Computed values

r²SCAN run on extra Tl atom in OSG (SiCOH) in which one quarter of the bridges are CH₂, charge state q = +1, lowest-energy site per supercell, averaged over supercells (remark: this method missed its lab check; the glass is a bond-switching model) finished: nearest-neighbor distance of Tl = 2.69 Å